Computed values

hybrid DFT (HSE06) gives Sb substituting for Zn in Zn2HfO4 in C2/m (1 in 10) a substitution energy of 3.45 eV.

HSE12 gives the (110) surface of Zr3RuO (zirconium ruthenium oxide) in Cmcm, orthorhombic (6.3 Å thick film) an electron work function of 3.01 eV.

DFT (PBEsol) gives the (101) surface of Pd5Ag intermetallic in P4/mmm, tetragonal (10.7 Å thick film) a specific surface energy of 1.77 J/m².

DFT (r2SCAN) gives rubidium-site strontium in Rb2TeO2F4 in I4/m, tetragonal (site fraction 1/8) an a-axis length of 5.925 angstrom, a unit-cell parameter c of 9.623 angstrom, an average bond length at the dopant site (8 nearest neighbors) of 2.694 angstrom and a relative change in mean atomic volume of -2.066 %.